Calculated properties

According to rev-vdW-DF2, Nb₂O₂BrF₅ (P1̄) has an exfoliation energy (E_exf) of 11.6 meV Å⁻² and an electron affinity (E_vac − E_CBM) of a single layer in vacuum of 6.75 eV.
According to r²SCAN, VO(PO4) (Cmcm) has a compression modulus of 134 GPa.
At the r2SCAN+U level, NiCuLa₂O₅(101̄) (P2/c) shows an ionization energy of 5.01 eV.
At the r²SCAN level, AgCa₄O₅ (C2/m) shows a theoretical smallest direct gap of 1.43 eV.
According to r²SCAN, Mn₁₂Mo₁₂C₅ (F4̄3m) has a compression modulus of 176 GPa.
According to r²SCAN, CoFe₃Y₄B₄ (P4̄m2) (remark: the magnetic order is undecided) has a largest local moment of 1.79 Bohr magnetons, a spontaneous magnetization of 0.27 T, a magnitude of the spin polarisation of the Fermi-level density of states of 31 % and an E(lowest non-FM order) − E(FM) of 1 meV per magnetic atom.
At the r²SCAN level, MnMo₂VB₈ (R3m) shows an E_form of -0.49 eV atom⁻¹.
According to the RPA on formation and cohesion (on r2SCAN's orbitals), Pt₂Ti₆CN (R3̄) (remark: from hcp Ti) has a random-phase-approximation (RPA) formation energy of -1.05 eV atom⁻¹.
At the r2SCAN+rVV10 level, Cu5TeS4 (R3m) shows a volume per atom of 18.0 Å3/atom.
At the r²SCAN level, WPdCa₂O₆ (P2₁/c) shows a theoretical E_gap of 1.15 eV.
At the HSE level, Ac₂RaO₄ (Fd3̄m) shows a net magnetization of 0.00 Bohr magnetons per atom.
According to r²SCAN, Ta₃TiC (P2₁/m) has a ΔE vs. competing phases of 37 meV atom⁻¹, a cohesive energy of 7.64 eV atom⁻¹ and a DOS(EF) of 0.78 per eV per atom.
At the r²SCAN level, TiSc₂N₃ (I4/mmm) shows a logarithmic moment ω_log of the Eliashberg spectral function at the r2SCAN level of 34.7 meV, an intrinsic London penetration depth calculated with r²SCAN of 47 nm, a r2SCAN superconducting coherence length in the clean limit of 506 nm, a superconducting gap variation over the Fermi surface (r2SCAN) of 319 % and a r2SCAN-calculated λ × mean-squared phonon energy of 841 meV².
At the r²SCAN level, TcReLaNaO₆ (R3) shows a net magnetization of 0.00 Bohr magnetons per atom.
According to r2SCAN+U, V₂HfO₅ (R3̄m) has a net magnetization of 0.00 Bohr magnetons per atom.
According to r²SCAN, ZrAl₂BaO₆ (P1̄) has a net magnetization of 0.00 Bohr magnetons per atom.
According to HSE, GaAsSe (Pnma) has a theoretical smallest direct gap of 1.90 eV.
According to r²SCAN, Fe2Ni2Ir (Pmma) has a largest local moment of 3.25 Bohr magnetons, a spontaneous magnetization of 1.67 T, a magnitude of the spin polarisation of the Fermi-level density of states of 69 % and an E(lowest non-FM order) − E(FM) of 13 meV per magnetic atom.
According to r²SCAN, Y₁₀B₁₄O₃ (P3̄m1) has a shear modulus G of 140 GPa and a Young's modulus (Y) of 326 GPa.
According to PET-OMat, harmonic, on a structure that the potential relaxed and DFT didn't, Sn₂WTi (P3̄m1) has a lowest zone-center optical phonon frequency (MLIP, imaginary shown as negative) of 5 cm^-1, a highest Γ-point phonon frequency without LO-TO splitting (machine-learning potential) of 281 cm^-1, a phonon ω_min over cell-doubling q (ML potential, < 0 if imaginary) of 2 cm^-1, a wavenumber of the largest imaginary mode from a machine-learned force field (written as negative, 0 if absent) of 0 cm^-1, a phonon ω_max (MLIP) of 304 cm^-1 and an average phonon frequency from a machine-learning interatomic potential of 147 cm^-1.
At the r²SCAN level, YSi₅ (Immm) shows a mass density of 3.66 g/cc, a ΔE vs. competing phases of 225 meV atom⁻¹, a cohesive energy of 4.67 eV atom⁻¹ and a DOS(EF) of 0.36 per eV per atom.
According to r2SCAN+rVV10, Pd₂SeS (P4̄) has an E_form of -0.41 eV atom⁻¹.
At the r²SCAN level, AgGaS2 (R-3m) shows a net magnetization of 0.00 Bohr magnetons per atom.
At the r²SCAN level, ZnY₂GeO₆ (C2/c) shows a net magnetization of 0.00 Bohr magnetons per atom.